DFT results

Formula	System	Functional	Average magnesium bond length within a domain [Å]	Mean Mg bond length at the domain wall [Å]	Average bond distance around Mg in the transition state of domain-wall migration [Å]
180° DW on (11-20) in wurtzite-type MgSe	armchair-type inversion domain boundary (IDB)	r²SCAN+rVV10	2.567	2.566	2.558